Computed values

Within r2SCAN+rVV10, amorphous HfO2 with 6.7 OH per nm², after adsorbing 6.7 HCl per nm² (1.20 nm² cell) (remark: a rebuilt layer, which a real surface needn't reach; one patch of a glass that a learned potential made) is found to have a mean Bader charge before modification of surface O bonded to 1 H of the added atoms of -1.31 e, a Q<sub>Bader</sub> (mean, after modification) of surface O bonded to 1 added H of -1.29 e, a d<sub>bb</sub>(O–Hf), mean over intact back bonds, before modification, surface O bonded to 1 added H of 2.186 Å and a mean O–Hf back-bond length after modification, intact back bonds of surface O bonded to 1 added H of 2.381 Å.
initially bare Si(100), with buckled dimers (p(2×2)), after adsorbing 6.8 Cl per nm² (1.18 nm² cell) was studied in r2SCAN+rVV10, where its mean Bader charge before modification of surface Si bonded to 1 Cl of the added atoms equals -0.01 e, its Q<sub>Bader</sub> (mean, after modification) of surface Si bonded to 1 added Cl equals 0.74 e, its mean interatomic distance, prior to modification, along the Si–Si back bonds that stay intact, for surface Si binding 1 added Cl equals 2.352 Å and its average length of the unbroken Si–Si back bonds after surface modification, for surface Si atoms with 1 added Cl attached equals 2.377 Å.
Within r2SCAN+rVV10, the surface obtained from bare rutile TiO<sub>2</sub>(110) by removing 5.2 O per nm² and incorporating 2 Cl for every O lost (periodic surface cell, 1.15 nm² in area) (remark: a rebuilt layer, which a real surface needn't reach; sensitive to the slab's thickness) is found to have an initial mean Bader charge on lifted surface Ti with 4 bonds to added Cl of 2.34 e, a Bader charge after modification (mean), lifted surface Ti bonded to 4 added Cl of 2.16 e, a mean interatomic distance r(Ti–O) in the unmodified structure for back bonds that remain intact when surface Ti binds 4 added Cl and is lifted of 1.920 Å and a final mean length of the Ti–O back bonds that survive modification, for surface Ti lifted and bonded to 4 added Cl of 1.934 Å.
a rearranged F-bearing amorphous Al<sub>2</sub>O<sub>3</sub> surface at an adsorbed HF coverage of 1.8 nm⁻² (periodic surface cell, 1.11 nm² in area) was studied in r2SCAN+rVV10 (remark: a rebuilt layer, which a real surface needn't reach; one patch of a glass that a learned potential made), where its mean Bader charge before modification of surface O bonded to 2 H of the added atoms equals -1.71 e, its Q<sub>Bader</sub> (mean, after modification) of surface O bonded to 2 added H equals -1.32 e, its d<sub>bb</sub>(O–Al), mean over intact back bonds, before modification, surface O bonded to 2 added H equals 1.830 Å and its mean O–Al back-bond length after modification, intact back bonds of surface O bonded to 2 added H equals 1.938 Å.
Within r2SCAN+rVV10, initially bare Cu(110), after adsorbing 8.4 I per nm² (0.72 nm² cell) (remark: a rebuilt layer, which a real surface needn't reach) is found to have a mean Bader charge before modification of surface Cu bonded to 1 I of the added atoms of -0.01 e, a Q<sub>Bader</sub> (mean, after modification) of surface Cu bonded to 1 added I of 0.08 e, a mean interatomic distance, prior to modification, along the Cu–Cu back bonds that stay intact, for surface Cu binding 1 added I of 2.499 Å and an average length of the unbroken Cu–Cu back bonds after surface modification, for surface Cu atoms with 1 added I attached of 2.515 Å.
initially clean AlN(10-10) with 9.7 adsorbed HBr molecules per nm² (periodic surface cell, 0.93 nm² in area) was studied in r2SCAN+rVV10 (remark: a rebuilt layer, which a real surface needn't reach), where its mean Bader charge before modification of surface N bonded to 1 H of the added atoms equals -2.45 e, its Q<sub>Bader</sub> (mean, after modification) of surface N bonded to 1 added H equals -2.08 e, its d<sub>bb</sub>(N–Al), mean over intact back bonds, before modification, surface N bonded to 1 added H equals 1.829 Å and its mean N–Al back-bond length after modification, intact back bonds of surface N bonded to 1 added H equals 1.875 Å.
F-covered Al(110) at a coverage of 4.4 F atoms/nm², starting from the clean surface (periodic surface cell, 0.90 nm² in area) was studied in r2SCAN+rVV10 (remark: a rebuilt layer, which a real surface needn't reach), where its mean Bader charge before modification of surface Al bonded to 1 F of the added atoms equals -0.07 e, its Q<sub>Bader</sub> (mean, after modification) of surface Al bonded to 1 added F equals 0.40 e, its mean interatomic distance, prior to modification, along the Al–Al back bonds that stay intact, for surface Al binding 1 added F equals 2.789 Å and its average length of the unbroken Al–Al back bonds after surface modification, for surface Al atoms with 1 added F attached equals 2.811 Å.
Within r2SCAN+rVV10, initially clean Ge(100)-p(2×2) with buckled dimers after adsorption of 7.8 Br atoms per nm² (periodic surface cell, 1.28 nm² in area) (remark: a rebuilt layer, which a real surface needn't reach) is found to have a mean Bader charge before modification of surface Ge bonded to 1 Br of the added atoms of 0.05 e, a Q<sub>Bader</sub> (mean, after modification) of surface Ge bonded to 1 added Br of 0.41 e, a mean interatomic distance, prior to modification, along the Ge–Ge back bonds that stay intact, for surface Ge binding 1 added Br of 2.503 Å and an average length of the unbroken Ge–Ge back bonds after surface modification, for surface Ge atoms with 1 added Br attached of 2.491 Å.
hydroxylated wurtzite ZnO(0001) bearing 5.6 μ-OH per nm², after Cl replaced 5.5 OH per nm² (periodic surface cell, 1.08 nm² in area) was studied in r2SCAN+rVV10 (remark: the polar slab has an unscreened field), where its mean Bader charge before modification of surface Zn bonded to 1 Cl of the added atoms equals 1.31 e, its Q<sub>Bader</sub> (mean, after modification) of surface Zn bonded to 1 added Cl equals 1.27 e, its d<sub>bb</sub>(Zn–O), mean over intact back bonds, before modification, surface Zn bonded to 1 added Cl equals 1.982 Å and its mean Zn–O back-bond length after modification, intact back bonds of surface Zn bonded to 1 added Cl equals 1.971 Å.
Within r2SCAN+rVV10, initially clean MgO(100) with 2.8 adsorbed HF molecules per nm² (periodic surface cell, 1.41 nm² in area) (remark: a rebuilt layer, which a real surface needn't reach) is found to have an initial mean Bader charge on lifted surface Mg with 4 bonds to added F of 1.74 e, a Bader charge after modification (mean), lifted surface Mg bonded to 4 added F of 1.78 e, a mean interatomic distance r(Mg–O) in the unmodified structure for back bonds that remain intact when surface Mg binds 4 added F and is lifted of 2.098 Å and a final mean length of the Mg–O back bonds that survive modification, for surface Mg lifted and bonded to 4 added F of 1.947 Å.
Within r2SCAN+rVV10, initially bare Si0.5Ge0.5(100), with buckled dimers (p(2×2)), after adsorbing 6.5 HCl per nm² (periodic surface cell, 1.23 nm² in area) (remark: a rebuilt layer, which a real surface needn't reach; one random arrangement of the alloy) is found to have a mean Bader charge before modification of surface Si bonded to 1 H of the added atoms of 0.10 e, a Q<sub>Bader</sub> (mean, after modification) of surface Si bonded to 1 added H of 0.87 e, an average length of intact back bonds to Ge and Si before modification, for surface Si that bonds to 1 added H of 2.386 Å and a modified-surface average length of uncleaved back bonds to germanium and silicon, for surface silicon bound to 1 of the introduced hydrogen atoms of 2.374 Å.
Within r2SCAN+rVV10, initially unmodified, bare monoclinic ZrO<sub>2</sub>(-111) in which 0.8 O per square nanometre have each given way to 2 Cl (periodic surface cell, 1.33 nm² in area) is found to have a mean Bader charge before modification of surface Zr bonded to 1 Cl of the added atoms of 2.65 e, a Q<sub>Bader</sub> (mean, after modification) of surface Zr bonded to 1 added Cl of 2.64 e, a d<sub>bb</sub>(Zr–O), mean over intact back bonds, before modification, surface Zr bonded to 1 added Cl of 2.168 Å and a mean Zr–O back-bond length after modification, intact back bonds of surface Zr bonded to 1 added Cl of 2.156 Å.
Within r2SCAN+rVV10, siloxane-bridged α-quartz SiO<sub>2</sub>(0001) with 2.8 HF/nm² adsorbed on the bare surface (periodic surface cell, 1.44 nm² in area) (remark: a rebuilt layer, which a real surface needn't reach) is found to have a mean Bader charge before modification of surface Si bonded to 1 F of the added atoms of 3.35 e, a Q<sub>Bader</sub> (mean, after modification) of surface Si bonded to 1 added F of 3.37 e, a d<sub>bb</sub>(Si–O), mean over intact back bonds, before modification, surface Si bonded to 1 added F of 1.607 Å and a mean Si–O back-bond length after modification, intact back bonds of surface Si bonded to 1 added F of 1.607 Å.
Within r2SCAN+rVV10, a rearranged form of amorphous Si3N4 with NH2 and NH, after replacing 2.6 NH2 per nm² by F (1.16 nm² cell) (remark: one patch of a glass that a learned potential made) is found to have a mean Bader charge before modification of surface Si bonded to 1 F of the added atoms of 3.19 e, a Q<sub>Bader</sub> (mean, after modification) of surface Si bonded to 1 added F of 3.24 e, a d<sub>bb</sub>(Si–N), mean over intact back bonds, before modification, surface Si bonded to 1 added F of 1.768 Å and a mean Si–N back-bond length after modification, intact back bonds of surface Si bonded to 1 added F of 1.751 Å.
Within r2SCAN+rVV10, HCl/β-Ga<sub>2</sub>O<sub>3</sub>(010) (reconstructed, initially bare, HCl coverage 2.9 nm⁻²) (periodic surface cell, 1.37 nm² in area) is found to have a mean Bader charge before modification of surface O bonded to 1 H of the added atoms of -1.21 e, a Q<sub>Bader</sub> (mean, after modification) of surface O bonded to 1 added H of -1.27 e, a d<sub>bb</sub>(O–Ga), mean over intact back bonds, before modification, surface O bonded to 1 added H of 1.825 Å and a mean O–Ga back-bond length after modification, intact back bonds of surface O bonded to 1 added H of 1.948 Å.
Within r2SCAN+rVV10, initially bare C-type (bixbyite) In<sub>2</sub>O<sub>3</sub>(111) after 2-for-1 substitution of Cl for O at 5.1 O sites per square nanometer (periodic surface cell, 1.78 nm² in area) (remark: a rebuilt layer, which a real surface needn't reach) is found to have a mean Bader charge before modification of surface In bonded to 3 Cl of the added atoms of 1.91 e, a Q<sub>Bader</sub> (mean, after modification) of surface In bonded to 3 added Cl of 1.88 e, a d<sub>bb</sub>(In–O), mean over intact back bonds, before modification, surface In bonded to 3 added Cl of 2.184 Å and a mean In–O back-bond length after modification, intact back bonds of surface In bonded to 3 added Cl of 2.180 Å.
Within r2SCAN+rVV10, a rearranged variant of OH/a-InGaZnO<sub>4</sub> after 6.9 Cl-for-OH substitutions per nm² (periodic surface cell, 1.16 nm² in area) (remark: a rebuilt layer, which a real surface needn't reach; one patch of a glass that a learned potential made) is found to have a mean Bader charge before modification of surface In bonded to 3 Cl of the added atoms of 1.98 e, a Q<sub>Bader</sub> (mean, after modification) of surface In bonded to 3 added Cl of 1.84 e, a d<sub>bb</sub>(In–O), mean over intact back bonds, before modification, surface In bonded to 3 added Cl of 2.211 Å and a mean In–O back-bond length after modification, intact back bonds of surface In bonded to 3 added Cl of 2.198 Å.
Within r2SCAN+rVV10, initially bare TiN(100), after adsorbing 16.8 F per nm² (0.71 nm² cell) (remark: a rebuilt layer, which a real surface needn't reach; the slab may be too thin) is found to have an initial mean Bader charge on lifted surface Ti with 1 bonds to added F of 1.78 e, a Bader charge after modification (mean), lifted surface Ti bonded to 1 added F of 2.08 e, a mean interatomic distance r(Ti–N) in the unmodified structure for back bonds that remain intact when surface Ti binds 1 added F and is lifted of 2.123 Å and a final mean length of the Ti–N back bonds that survive modification, for surface Ti lifted and bonded to 1 added F of 2.161 Å.
Within r2SCAN+rVV10, initially bare Ni(100), after adsorbing 8.3 H per nm² (0.96 nm² cell) is found to have a mean Bader charge before modification of surface Ni bonded to 2 H of the added atoms of -0.01 e, a Q<sub>Bader</sub> (mean, after modification) of surface Ni bonded to 2 added H of 0.10 e, a mean interatomic distance, prior to modification, along the Ni–Ni back bonds that stay intact, for surface Ni binding 2 added H of 2.428 Å and an average length of the unbroken Ni–Ni back bonds after surface modification, for surface Ni atoms with 2 added H attached of 2.444 Å.